ωB97M-V/C-PCM//B3LYP-D4 gives the aqueous cleavage of the Si-O bond of Si(OH)2-O in the ring Si(OH)2O(SiH2O)2 (a cluster model of strained SiO2) by two HF (3 further explicit waters, etchant at 1 mol/L, its parts already together, an alternative to the lowest path found, associative path) (remark: this method missed its lab check) a Gibbs energy barrier at 25 °C (largest rise from the reactants or any minimum reached first) of 67.9 kJ/mol.